Q: What does RPBE give for C at the asymmetric Σ75 52.2° GB with planes (3 -4 0)/(2 -11 10) in face-centred cubic Ir (lowest-energy configuration from the search, coverage 1.8 nm⁻²) (remark: not checked against measurements)?
A: The segregation energy from its most stable site in bulk Ir (negative if bound) (mean per solute atom) is -1.62 eV.